Calculated properties

At the GGA-PBEsol level, a (001) thin film of molybdenum disilicide (about 8 Å thick) shows a density of electronic states g(E) within roughly 0.2 eV on either side of the Fermi level of 0.530 states/eV per atom.

According to MS2, the (010) surface of Al5As2Sb3 (Cm) (8.4 Å film) (remark: doubtful: it includes the strain energy of another functional's geometry) has a surface energy per unit area of 0.71 J/m^2.

At the r²SCAN level, Al on the Ga site in Ga₂Cu₂NiPdZr₂ (P4̄m2) (1 in 8) shows an a-axis length of 4.362 Å, a c lattice constant of 6.312 Å, a mean distance between the dopant and its 14 nearest neighbours of 2.860 Å and a volume change per atom of 0.128 %.

According to r2SCAN+D3(BJ), Nb on the Ta site (next to 6 Se) in W₂Ta₂Se₇Te (Pm) (25% Nb) has an a-axis length of 5.906 Å, a lattice constant b of 3.409 Å, a c lattice constant of 13.05 Å, a mean distance between the dopant and its 6 nearest neighbours of 2.586 Å and a volume change per atom of -0.039 %.

According to GGA-PBEsol, the (100) surface plane of ordered Zr₀.₅Ti₀.₅Si (Pmn2₁) (7.4 Å film) has an E_vac − E_F of 3.79 eV.

According to r²SCAN, Mn on the Cd site (next to 1 S and 3 Te) in CdMgSTe (R3m) (1 in 8) has an a-axis length of 4.323 Å, a c lattice constant of 42.62 Å, a mean distance between the dopant and its 4 nearest neighbours of 2.617 Å and a volume change per atom of -0.835 %.

At the r2SCAN+SOC level, the (100) surface plane of Sc₂SbBi (Pbcm) (8.3 Å film) shows a density of electronic states g(E) within roughly 0.2 eV on either side of the Fermi level of 0.215 states/eV per atom.

At the r²SCAN level, N on the O site (5-fold site) in MgBaNa₂P₂O₈ (P3̄) (1 in 24) shows a substitution energy of 5.62 eV.